Simulation summary

When La replacing Hf in baddeleyite-type HfO2 (overall spin moment 3 μB when the defect charge is +2, 2 μB when it is +1) is calculated with HISS (remark: the same atoms are lower as another defect; the host also self-traps holes; from an extrapolated curve; such barriers missed their lab check, and real ones can be far lower), the classical thermal barrier for hole capture from the 1D configuration-coordinate model, starting charge state +1 is 0.08 eV and the Eb (Marcus), hole capture, q = +1 is 0.08 eV.
When low-density amorphous InGaZnO4 (5.24 g/cm³) with an O vacancy (site-averaged, EF at the CBM, relative to ½O2) is calculated with DD-PBE0 (remark: a learned potential made the glass; not checked against measurements), the energy required to form the defect in charge state +2 is 4.98 eV and the energy required to form the defect in charge state 0 is 3.56 eV.
We ran r²SCAN on a Ge–F defect pair (Ge_Zr–F_i) in monoclinic ZrO2 (O site (3 × Zr, 2.05–2.16 Å), q = -1) (remark: such values missed their lab check) and found that its defect-induced change in the 1s binding energy of one oxygen atom 1.6 Å from the center of the defect (initial-state model, relative to the perfect crystal) is -0.92 eV, its defect-induced change in the 1s binding energy of one oxygen atom 2.0 Å from the center of the defect (initial-state model, relative to the perfect crystal) is 0.41 eV, its defect-induced change in the 1s binding energy of one oxygen atom 2.1 Å from the center of the defect (initial-state model, relative to the perfect crystal) is 0.41 eV, its defect-induced change in the 1s binding energy of one oxygen atom 2.6 Å from the center of the defect (initial-state model, relative to the perfect crystal) is 0.23 eV, its defect-induced change in the 1s binding energy of one oxygen atom 3.0 Å from the center of the defect (initial-state model, relative to the perfect crystal) is -0.54 eV and its defect-induced change in the 1s binding energy of one oxygen atom 3.1 Å from the center of the defect (initial-state model, relative to the perfect crystal) is -0.36 eV.
We ran r²SCAN + Landauer transport on the (21-31) twin boundary in hexagonal close-packed ruthenium (remark: this method missed its lab check) and found that its area-normalized resistance is 0.768 fΩ m², its 1 − T̄ (T̄ = mean electron transmission probability) is 53.8 % and its G/A (Landauer) is 0.7003 ×10¹⁵ S/m².
When the transition state for C diffusion into Rh(111) (carbon coverage 1.8 nm⁻², connecting the most favorable sites on the surface and at most 2.15 Å beneath it) is calculated with rev-vdW-DF2, the ν⊥(C) (lower of two modes perpendicular to the path, fixed host) is 559 cm-1 and the C local vibrational mode (LVM) frequency, higher of two normal to the migration path, host frozen is 828 cm-1.
We ran r²SCAN+rVV10 on a vacuum-separated Hf0.5Zr0.5O2 (010) slab containing 6 cation planes and constructed from the non-centrosymmetric orthorhombic structure (space group Pca2_1) (polar axis: c, ordering: alternate Hf and Zr planes, adsorbate loading per face: 2 HF per 27 Å²) (remark: not checked against measurements) and found that its γ_surf (mean of both faces, relative to the crystal and free HF at 0 K) is -0.86 J m⁻², its formation energy relative to monoclinic P21/c bulk and gas-phase HF at 0 K is -199.8 meV per cation, its relative energy of the parent bulk polymorph, referenced to bulk monoclinic P21/c is 38.7 meV per cation and its average adsorption energy E_ads per HF molecule, referenced to the clean slab (negative if favourable) is -2.540 eV.
We ran a mean-field microkinetic model on optB88-vdW//rev-vdW-DF2 (worse than guessing on published processes) on thermal ALD of CuAl2 on Al-terminated θ-CuAl2(001) from Cu(hfac)(vtms), then Al(CH3)3 (doses: 10 Pa for 2 s then 100 Pa for 10 s, with 5 s purges, hfac: hexafluoroacetylacetonate, vtms: vinyltrimethylsilane, SiC5H12) (remark: this model missed its lab check; the model has no sink for the precursor's carbon, so any that stays limits growth; saturation is unsure, as dense layers rebuild the surface; no growth of CuAl2, with solid C favoured; that may be false, as this functional puts deposition too far uphill; not yet steady) and found that its net number of Al atoms deposited per unit area per cycle at 300 °C is 0.020 atoms/nm² and its net number of Cu atoms deposited per unit area per cycle at 300 °C is 0.00 atoms/nm².
We ran GGA-PBEsol on the band of the skeletal bend at C bonded to three C and Hf (mixed with the skeletal bend at CH bonded to two C and Hf; one mode per cell) at the reacting site after the step O-H* + Hf(MeCp)2Me(OMe) → O-Hf(MeCp)2(OMe)* + CH4 on hydroxyl-terminated α-Al2O3(0001) (15.3 μ-OH/nm²) (1.4 nm² surface cell) (remark: not checked against measurements; the product may have lower forms; rough, from few k-points) and found that its absolute IR intensity A per cell (E ∥ surface, both directions summed) is 2.2 km/mol.
We ran PBEsol + Boltzmann transport on OsAl (space group Pm-3m) (remark: the same calculation in r2SCAN missed its lab check) and found that its electron mean free path λ at 295 K, from the ρλ product and the phonon-limited resistivity is 8.94 nm and its current-weighted electron mean free path at 295 K is 9.46 nm.
We ran transition-state theory on optB88-vdW//r²SCAN+rVV10 on the reaction MoCl5 → MoCl4* + Cl* at a full inhibitor layer of acetylacetone (enol) (bound by Hacac → C5H7O2* + ½ H2; 2.7 per nm²), less one molecule per cell, on pristine W(110) (1.48 nm² supercell, gas pressure 10 Pa) (remark: not checked against measurements; from a constrained structure, not a true saddle; other bonds change too; with estimated vibrations) and found that its Arrhenius activation energy of the surface reaction starting from the adsorbed state at 400 °C is 0.40 eV, its log10[k(400 °C)/s⁻¹] for the adsorbed precursor state reacting is 10.2 and its log10(forward TOF / s⁻¹) at 400 °C, without the back reaction is 4.1.
When dissociative electron capture by gaseous SiH(OH) to form the SiH⁻ anion and neutral OH is calculated with ωB97M-V//ωB97X-D3(BJ) (remark: not checked against measurements), the thermochemical threshold at 0 K is 4.04 eV.
We ran GGA-PBEsol on Ag ad-cluster of 2 atoms on Pt(111) (best structure from the search, no reaction with the substrate) (remark: the same calculation in r2SCAN+rVV10 missed its lab check) and found that its cluster binding energy per atom vs. separated adatoms on the surface (positive = bound) is 0.04 eV, its E_detach (one atom to an isolated adatom) is 0.08 eV, its formation energy per metal atom (reference: bulk metal) is 0.16 eV and its Eb = (E_slab + n E_atom − E_cluster/slab)/n is 2.93 eV.
When the nearest metal to an H on metal at an O vacancy holding one H (charge +1) in a-In–Ga–Zn–O with cation ratio In:Ga:Zn = 2:1:2 is calculated with LAK ΔSCF on r²SCAN geometries (remark: not checked against measurements; a learned potential made the glass; some sites include a lasting rearrangement of the glass), the 1-standard-deviation spread of the Zn 2p XPS chemical shift over the 4 sites at which that atom is zinc is 0.30 eV.
When the reaction N-H* + Hf(MeCp)2Me2 → N-Hf(MeCp)2Me* + CH4 (Hf(MeCp)2Me2 = dimethylbis(methylcyclopentadienyl)hafnium) on non-crystalline Si3N4 with 4.3 surface NH2 and 4.3 surface NH per square nanometer (surface cell area 2.33 nm²) is calculated with rev-vdW-DF2//r²SCAN+rVV10 (remark: not checked against measurements; its edge-sharing tetrahedra may be unusually reactive; one patch of a glass that a learned potential made; the slab has a lower form), the reaction energy to the adsorbed products, relative to the separated reactants is -2.11 eV, the net reaction energy with reactants and products at infinite separation is -1.93 eV and the by-product desorption energy is 0.18 eV.
When the reaction MoO2Cl2 → MoOCl2* + O* on clean NiAl(110) (surface cell area 0.92 nm²) is calculated with r²SCAN+rVV10 (remark: this method missed its lab check on barriers; other bonds change too), the ETS − E(separated reactants) is -2.08 eV.
We ran B3LYP-D4/C-PCM on the first transition state in the aqueous cleavage of the Si-N bond of Si(NH2)F2-NHSiH3 (a cluster model of silicon nitride) by water (3 further explicit waters, in pure water, associative path; at this point: Si-O forms) and found that its Si-N bond distance (bond to the leaving group) is 1.701 Å, its abs(ν_imag) is 114 cm-1, its forming Si–O bond distance is 2.363 Å and its attack angle relative to the bond to the leaving group is 84 deg.